formula, symmetry, case, functional, remark, result
isolated system of one neutral calcium atom and one neutral chromium atom, -, "lowest electronic state found, relative to the separate atoms", scalar-relativistic MP2, not checked against measurements, interaction energy at a separation of 0.6 Å 537.3 eV; interaction energy at a separation of 0.7 Å 294.9 eV; interaction energy at a separation of 0.8 Å 170.4 eV; interaction energy at a separation of 0.9 Å 107.8 eV; interaction energy at a separation of 1 Å 69.79 eV; interaction energy at a separation of 1.1 Å 44.36 eV
zinc-blende boron monophosphide, "F-43m, cubic", "chromium-on-boron substitution, neutral, 3 unpaired electrons", PBEsol, "rough, as its electronic state depends on the k-points", d(Cr–P) for the 4 closest P atoms 2.19 Å
amorphous indium gallium zinc oxide with an atomic ratio of In:Ga:Zn = 3:1:1, -, "O atom (bonded to 3 In; 2.59 Å from the defect) at an O vacancy (charge +2; the missing O was bonded to 2 In and 2 Zn; nearest metals In at 2.0 Å, Zn at 2.3 Å, Zn at 2.3 Å, In at 3.0 Å and Zn at 3.4 Å)", r2SCAN, such values missed their lab check; a learned potential made the glass; includes a lasting rearrangement of the glass, C_Q (e²qQ/h) of ¹⁷O 3.23 MHz; quadrupole asymmetry parameter η 0.09
hexafluoroacetylacetone (enol) adsorbed on β-Si3N4(0001) with 6.0 NH2 and 6.0 NH per nm², -, "coverage 0.67 per nm², intact", HSE06-D3//r2SCAN+rVV10, "not checked against measurements; at best metastable, as a reacted form is lower in r2SCAN+rVV10", "adsorption energy, negative when adsorption is favourable -0.62 eV"
gas-phase reaction ReCp(C2H4)(CO)2 → ReCp(CO)2 + C2H4, -, -, a collision-limit estimate on ωB97M-V//PBE0-D3(BJ), not checked against measurements, upper bound on log10(k∞/s⁻¹) at 200 °C -5.4; upper bound on log10(k∞/s⁻¹) at 300 °C -1.2; upper bound on log10(k∞/s⁻¹) at 400 °C 1.7
In-Zn-O in the amorphous phase (In:Zn at. ratio 1:2), -, "In atom (neighbours O at 2.10, 2.11, 2.17, 2.19 and 2.20 Å; nearest metal Zn at 2.90 Å; 5.07 Å from the defect) at an O vacancy (charge +1; the missing O was bonded to 1 In and 3 Zn; nearest metals Zn at 1.9 Å, Zn at 2.5 Å, In at 2.5 Å, Zn at 2.7 Å and Zn at 3.0 Å)", r2SCAN, a learned potential made the glass; this form is never the stable one in HSE06, l = 0 component of the spin population in the atom's PAW augmentation sphere 0.001 electrons; p component of the local spin magnetization in the PAW sphere 0.001 electrons; spin-up minus spin-down d occupation in the atom's PAW sphere 0.001 electrons
bare NiAl(110), -, "surface Ni atom (bonded to 6 Al and 4 Ni, and to C of the adsorbate; 0.1 Å below the adsorbate-free surface's top heavy atom; one of 2 alike) beside reacted ZnMe2 (split into CH3Zn (on Al and Ni) and CH3 (on Al and Ni)), coverage 1.08 per nm²", r2SCAN on r2SCAN+rVV10 geometries, other products may be lower, "ground-state QTAIM charge of Ni -1.29 e; Bader charge on core-ionised Ni, counting the hole's positive charge -0.52 e"
bare (110) face of tungsten, -, "tricarbonyl(trimethylenemethane)ruthenium adsorbed on a full inhibitor layer of aniline (bound by aniline → C6H6N* + ½ H2; 2.0 per nm²), less one molecule per cell,, 1.48 nm² cell", transition-state theory on r2SCAN+rVV10, not checked against measurements; the adsorbed molecule has taken so much charge that it has all but reacted; with estimated vibrations, Arrhenius activation energy for molecular desorption (250 °C) 6.38 eV; log10(A_des / s⁻¹) for molecular desorption at 250 °C 20.3; base-10 logarithm of the rate constant for desorption of the intact molecule in s⁻¹ at 150 °C -55.7; base-10 logarithm of the rate constant for desorption of the intact molecule in s⁻¹ at 250 °C -41.1; base-10 logarithm of the rate constant for desorption of the intact molecule in s⁻¹ at 350 °C -31.3
anatase titanium(IV) oxide, -, "pair made of a magnesium-on-titanium substitution and a nitrogen-on-oxygen substitution, in its lowest form at each charge", r2SCAN, the supercell may bias an open shell's anisotropy; not checked against measurements, "minimum principal component of the elastic dipole tensor for q = 0 (positive = expansive) 11.2 eV; intermediate principal elastic dipole component, charge 0 (sign convention: positive = expansive) 12.6 eV; highest principal component of the elastic dipole tensor, P_max (charge state 0, positive for expansion of the host) 21.1 eV"
the gas-phase reaction Ba(dmap)2 → Ba(dmap) + dmap, -, dmap: 1-dimethylamino-2-propoxo, r2SCAN-D4//PBE0-D3(BJ), not checked against measurements, reaction enthalpy for bond cleavage at 298 K 394.1 kJ/mol
reaction MoO2F2(g) + 1/2 chd(g) → Mo(s) + 1/3 C6H6(g) + CO2(g) + 2 HF(g), -, "chd: 1,3-cyclohexadiene", rev-vdW-DF2, "this method missed its lab check, putting depositions too far uphill", E_elec(products) − E_elec(reactants) 1.25 eV; Gibbs free energy of reaction at 200 °C and 1 bar partial pressure of each gas 0.13 eV; Gibbs free energy of reaction at 300 °C and 1 bar partial pressure of each gas -0.09 eV; Gibbs free energy of reaction at 400 °C and 1 bar partial pressure of each gas -0.32 eV
one H2O molecule on free-standing monolayer h-BN with a triangular nine-atom hole (six B and three N) whose 9 rim atoms each carry one H, -, -, r2SCAN+rVV10, "r2SCAN+rVV10 missed its lab check on the few such cases measured; the top lies outside the opening, and another way may avoid it", barrier to pass through the sheet from its deepest physisorption well 0.211 eV; energy barrier from the in-pore well to the highest point of the permeation path 0.211 eV